{"formula": "tetragonal CuAl2", "sg": "I4/mcm, #140", "case": "randomly distributed F interstitials, 6.2 defects per 100 lattice sites", "xc": "PBEsol", "typical dNN(F–F) [angstrom]": 4.69, "typical distance d(F–Cu) to the closest Cu atom [angstrom]": 3.24, "typical distance d(F–Al) to the closest Al atom [angstrom]": 1.80, "typical dNN(Cu–Cu) [angstrom]": 2.49, "typical distance d(Cu–Al) to the closest Al atom [angstrom]": 2.50, "typical dNN(Al–Al) [angstrom]": 2.74}